First-principles data

LDA gives the neutral Sb vacancy in tetragonal Ti₅Ge₂Sb in I4/mcm (32 atoms/cell) a density of states within about 0.4 eV of the Fermi level of 1.183 states/eV per atom.
HSE06 predicts that Ge3Se2S in Amm2 has a computed band gap of 0.00 eV.
r2SCAN predicts that Ga at the In position in cubic La₇In in Fm3̄m (sublattice concentration 1/4) has a substitution energy of 0.37 eV.
HISS+SOC gives the (110) Heusler TiPd₂In surface (slab thickness = 6.7 Å) (remark: doubtful: it includes the strain energy of another functional's geometry) a surface energy of 1.47 J/m².
HISS predicts that a neutral Fe vacancy in LaFeSi3 in I4mm (25-atom cell) has a density of states within about 0.4 eV of the Fermi level of 0.275 states/eV per atom.
LC-ωPBE predicts that orthorhombic GaAl₃P₂As₂ in Amm2 has a bulk modulus of 97 GPa.
PBEsol predicts that the (010) surface of CuBSSe in Cc (7.2 Å film) has an electron affinity of 4.04 eV.
PBEsol predicts that the (11-20) surface of SrCaNI in R-3m (5.8 Å film) has an ionization energy of 3.01 eV.
LDA gives the (110) orthorhombic CaY₂Se₄ surface in Imma (slab thickness = 14.5 Å) an ionization energy of 5.44 eV.
r2SCAN+D4 gives RbZnP in P63/mmc a volume of 25.8 Å³ per atom.
r2SCAN+rVV10 predicts that Ni at the Sn position in L12 Pt₃Sn in Pm3̄m (sublattice concentration 1/8) (remark: doubtful) has a net spin moment of the cell of 2.315 μB.
HISS gives the (100) tetragonal SrMg₂InSn surface in I4mm (slab thickness = 11.7 Å) (remark: doubtful: the k-mesh, or the interpolation on it, may be too coarse) a work function of 3.61 eV.
PET-MAD-S 1.6 (machine-learned potential) predicts that the (100) orthorhombic KAgF₃ surface in Pnma (slab thickness = 9.2 Å) has a surface energy of 0.31 J/m².
r2SCAN+rVV10 gives Hf4NiSi in P4/mcc a density of states within about 0.4 eV of the Fermi level of 0.890 states/eV per atom.
r2SCAN gives triclinic Ag₅Al₂ in P1̄ a lattice constant a of 4.935 Å, a lattice constant b of 6.834 Å and a lattice constant c of 7.408 Å.
TM predicts that Si at the P position in monoclinic CaTiP₂O₈ in C2/m (sublattice concentration 1/6) has a net spin moment of the cell of 1 μB and a largest spin moment on one atom of 0.569 μB.